Computed values

transition-state theory on RPBE//r²SCAN+rVV10 run on Si(100)-(2×1), with one F on each dimer atom, etch step (*Ge)SiF3 + *Ge-F → *Ge + *Ge + SiF4(g) (SiF4 leaving, with a neighbour's F; once the site has reacted with 2 F2; Ge in place of two of the site's Si neighbours), 1.18 nm² cell (remark: r2SCAN+rVV10 missed its lab check on barriers) finished: log10 k for crossing the barrier at 25 °C (k in s⁻¹) = 5.8, log10 k for crossing the barrier at 250 °C (k in s⁻¹) = 8.8, log10 k for crossing the barrier at 600 °C (k in s⁻¹) = 10.5
transition-state theory on HSE06-D3(BJ)//r²SCAN+rVV10 run on hydroxylated wurtzite ZnO(0001), with 5.6 bridging OH per nm², reaction OH* + aniline → NHPh* + H2O (surface group's replacement), 1.08 nm² cell (remark: not checked against measurements; a more strongly bound state lies off this path; the polar slab has an unscreened field; the product isn't quite the equation's; the products lie above the transition state) finished: log k (base 10, s⁻¹) referenced to the adsorbed state, T = 100 °C = 9.1, log k (base 10, s⁻¹) referenced to the adsorbed state, T = 200 °C = 9.8, log k (base 10, s⁻¹) referenced to the adsorbed state, T = 300 °C = 10.2, log k (base 10, s⁻¹) referenced to the adsorbed state, T = 400 °C = 10.5
transition-state theory on r²SCAN+rVV10 run on Ge(110), with one H on each top Ge atom, etch step (*Ge)(*GeH)2GeH + H2O(g) + H2O(g) → (*Ge)(*GeH)GeH(OH) + *GeH2 + H2O(g) (H2O breaking the Ge-Ge chain bond, with a second H2O as the proton's relay), 1.36 nm² cell (remark: this method missed its lab check on barriers) finished: decadic logarithm of the barrier-crossing rate constant in s⁻¹ from the adsorbed state at 25 °C = -22.3, decadic logarithm of the barrier-crossing rate constant in s⁻¹ from the adsorbed state at 250 °C = -9.1, decadic logarithm of the barrier-crossing rate constant in s⁻¹ from the adsorbed state at 600 °C = -2.3
transition-state theory on RPBE//r²SCAN+rVV10 run on low-cristobalite SiO2(101) carrying 4.9 single silanol (≡Si–OH) sites per nm², etch step (*O)3SiF + H2O(g) + H2O(g) → (*O)2SiF(OH) + *OH + H2O(g) (H2O breaking the Si-O back bond, with a second H2O as the proton's relay), in-plane cell area of 1.63 nm² (remark: r2SCAN+rVV10 missed its lab check on barriers; the products lie above the transition state) finished: decadic logarithm of the barrier-crossing rate constant in s⁻¹ from the adsorbed state at 25 °C = -16.8, decadic logarithm of the barrier-crossing rate constant in s⁻¹ from the adsorbed state at 250 °C = -5.0, decadic logarithm of the barrier-crossing rate constant in s⁻¹ from the adsorbed state at 600 °C = 1.2
transition-state theory on r²SCAN+rVV10 run on hydrogen-terminated Si(001)-2×1 surface, reaction H* + H* → H2(g) (recombinative desorption) at the two atoms of one dimer (Ge-H and Ge-H), surface supercell of 2.36 nm² (remark: this method missed its lab check on barriers) finished: log10 k (k in s⁻¹) at 400 °C = -2.8, log10 k (k in s⁻¹) at 600 °C = 1.0, log10 k (k in s⁻¹) at 800 °C = 3.4, log10 k (k in s⁻¹) at 1000 °C = 5.0
transition-state theory on ωB97M-V//r²SCAN+rVV10 run on HfF4 (100) surface, ligand transfer F* + Si(CH3)4 → CH3* + SiF(CH3)3, which hands CH3 to a top Hf atom (originally bonded to 6 F), cell area 1.52 nm² (remark: r2SCAN+rVV10 missed its lab check on barriers) finished: common logarithm of the elementary-step rate constant in s⁻¹ at 150 °C, referenced to the adsorbed state = -4.4, common logarithm of the elementary-step rate constant in s⁻¹ at 250 °C, referenced to the adsorbed state = -1.3, common logarithm of the elementary-step rate constant in s⁻¹ at 350 °C, referenced to the adsorbed state = 0.8
transition-state theory on HSE06-D3(BJ)//r²SCAN+rVV10 run on bare m-HfO2(001) surface, etch step *OH + *OH → *O + H2O(g) (H2O forming from OH and a neighbouring OH; once the site has reacted with 2 HBr), cell area 1.06 nm² (remark: not checked against measurements; the initial surface may have a lower form; the products lie above the transition state; the surface is metastable, as it has a lower form) finished: log10 k for crossing the barrier at 25 °C (k in s⁻¹) = -9.7, log10 k for crossing the barrier at 250 °C (k in s⁻¹) = 0.0, log10 k for crossing the barrier at 600 °C (k in s⁻¹) = 5.2
transition-state theory on RPBE//r²SCAN+rVV10 run on (0001) surface of β-Si3N4 terminated by NH2 (6.0 nm⁻²) and NH (6.0 nm⁻²), etch step (*N)2SiF2 + HF(g) + iPrOH(g) → (*N)SiF3 + *NH + CH3(CH(CH3)(OH))(g) (HF breaking the Si-N back bond, with iPrOH as the proton's relay; once the site has reacted with 1 HF; the site also has a dative bond to *NH2), in-plane cell area of 1.50 nm² (remark: r2SCAN+rVV10 missed its lab check on barriers; a lower adsorbed state, with the proton already passed, may exist; a lower path may exist) finished: decadic logarithm of the barrier-crossing rate constant in s⁻¹ from the adsorbed state at 25 °C = -17.8, decadic logarithm of the barrier-crossing rate constant in s⁻¹ from the adsorbed state at 250 °C = -4.8, decadic logarithm of the barrier-crossing rate constant in s⁻¹ from the adsorbed state at 600 °C = 2.2
transition-state theory on rev-vdW-DF2//r²SCAN+rVV10 run on Mo(110) clean surface, reaction Cl* + SiMe3* → SiMe3Cl (ligand's removal by a reducing agent's fragment; following SiMe3Cl → SiMe3* + Cl*; the grafted Si is bonded to three Mo of the surface), surface supercell of 1.12 nm² (remark: not checked against measurements; the products lie above the transition state) finished: log10 k (k in s⁻¹) at 100 °C = -15.1, log10 k (k in s⁻¹) at 200 °C = -8.9, log10 k (k in s⁻¹) at 300 °C = -4.9, log10 k (k in s⁻¹) at 400 °C = -2.0
transition-state theory on HSE06-D3(BJ)//r²SCAN+rVV10 run on otherwise clean Si(001)-2×1 with one P atom in the nearest like top site not bonded to the site, reaction SiH2* → SiH* + H* (decomposition of an adsorbed fragment; the group's H moves to a surface Si atom that is bonded to its site) bridging neighbouring atoms of two dimers in one row (Si and Si), surface supercell of 2.36 nm² (remark: r2SCAN+rVV10 missed its lab check on barriers) finished: log10 k (k in s⁻¹) at 400 °C = 5.2, log10 k (k in s⁻¹) at 600 °C = 7.1, log10 k (k in s⁻¹) at 800 °C = 8.3, log10 k (k in s⁻¹) at 1000 °C = 9.1
transition-state theory on rev-vdW-DF2//r²SCAN+rVV10 run on otherwise H-passivated 4H-SiC(000-1), reaction SiH3* → SiH2* + H* (decomposition of an adsorbed fragment; the group's H moves to a surface C atom that is two bonds from its site) at two neighbouring top atoms (C-SiH3 and bare C), surface supercell of 0.98 nm² (remark: r2SCAN+rVV10 missed its lab check on barriers) finished: log10 k (k in s⁻¹) at 1100 °C = 10.7, log10 k (k in s⁻¹) at 1350 °C = 11.0, log10 k (k in s⁻¹) at 1600 °C = 11.3
transition-state theory on RPBE//r²SCAN+rVV10 run on clean GaN(10-10) surface, reaction Ge (adatom) + Ga (top layer) → Ge (top layer) + Ga (adatom) (an adatom's exchange into the top layer), surface supercell of 1.32 nm² (remark: not checked against measurements) finished: log10 k (k in s⁻¹) at 700 °C = 6.9, log10 k (k in s⁻¹) at 900 °C = 7.9, log10 k (k in s⁻¹) at 1100 °C = 8.6
transition-state theory on r²SCAN+rVV10 run on W(110) with a terrace Cl density of 0.9 per nm², etch step *WOCl2 + *Cl → WOCl3(g) (the W is an adatom, and takes Cl from the terrace), cell area 1.13 nm² (remark: not checked against measurements; a higher saddle may lie on the way; the products lie above the transition state) finished: log10 k for crossing the barrier at 25 °C (k in s⁻¹) = -6.5, log10 k for crossing the barrier at 250 °C (k in s⁻¹) = 1.8, log10 k for crossing the barrier at 600 °C (k in s⁻¹) = 6.2
transition-state theory on HSE06-D3(BJ)//r²SCAN+rVV10 run on bare hexagonal La2O3(0001), reaction HfCl4 → HfCl3* + Cl* (dissociative adsorption), 1.20 nm² cell (remark: r2SCAN+rVV10 missed its lab check on barriers; a lower path may exist; the saddle may be that of another motion) finished: log k (base 10, s⁻¹) referenced to the adsorbed state, T = 100 °C = 3.1, log k (base 10, s⁻¹) referenced to the adsorbed state, T = 200 °C = 5.0, log k (base 10, s⁻¹) referenced to the adsorbed state, T = 300 °C = 6.3, log k (base 10, s⁻¹) referenced to the adsorbed state, T = 400 °C = 7.2
transition-state theory on r²SCAN+rVV10 run on clean Si(001)-(2×1) surface, reaction S (adatom) + Si (top layer) → S (top layer) + Si (adatom) (an adatom's exchange into the top layer), surface supercell of 2.36 nm² (remark: not checked against measurements; a bare dimer is flat rather than buckled in some state; its electronic state is in doubt) finished: log10 k (k in s⁻¹) at 400 °C = -1.8, log10 k (k in s⁻¹) at 600 °C = 1.6, log10 k (k in s⁻¹) at 800 °C = 3.8, log10 k (k in s⁻¹) at 1000 °C = 5.2
transition-state theory on RPBE//r²SCAN+rVV10 run on clean Si(001)-(2×1) surface, reaction AsH3(g) → AsH2* + H* (dissociative adsorption; AsH2 goes to the Ga atom and H to the Si atom) at the two atoms of one dimer (bare Si and bare Ga), surface supercell of 2.36 nm² (remark: r2SCAN+rVV10 missed its lab check on barriers; a lower path may exist; the adsorbed state is at another site) finished: log k (base 10, s⁻¹) referenced to the adsorbed state, T = 400 °C = 7.6, log k (base 10, s⁻¹) referenced to the adsorbed state, T = 600 °C = 8.9, log k (base 10, s⁻¹) referenced to the adsorbed state, T = 800 °C = 9.7